First-principles data

compound & system & method & remark & log10 of the net rate per site in s⁻¹ at 150 °C, ignoring competing reactions & log10 of the net rate per site in s⁻¹ at 250 °C, ignoring competing reactions & log10 of the net rate per site in s⁻¹ at 350 °C, ignoring competing reactions & log10 of the net rate per site in s⁻¹ at 450 °C, ignoring competing reactions \\
\hline
(0001)-oriented β-Si₃N₄ surface exposing 6.0 Si-H sites/nm² and 6.0 NH sites/nm² & reaction Si-H* + RuO4 → Si-(RuO4·H)*, 1.50 nm² supercell, gas pressure 10 Pa & transition-state theory on HSE06-D3(BJ)//r²SCAN+rVV10 & r2SCAN+rVV10 missed its lab check on sticking probabilities; an electron probably moves on adsorption & 3.7 & 3.2 & 2.9 & 2.7 \\